crystal	space group	system	method	shortest C-Si distance [Å]	shortest C-Ta distance [Å]	distance of C from the nearest ideal Si site (a vacated one) [Å]
TaSi2	P6222	C trapped at a vacancy of Si, C next to 5 Si and 5 Ta	DFT-r2SCAN	2.38	2.40	0.13